Calculated properties

According to r2SCAN+rVV10, a neutral strontium-site vacancy (v(Sr)) (site 1 of 2) in Sr3VN3 in Cmcm, No. 63 (28-atom cell, chemical potentials of the pure elements) has a defect formation energy of 2.58 eV.

At the GAM level, a neutral tin-site vacancy (V(Sn)) in Y2InSn2 in P4/mbm, No. 127 (30-atom cell, chemical potentials of the pure elements) (remark: doubtful: it includes the strain energy of another functional's geometry) shows a defect formation energy of 1.36 eV.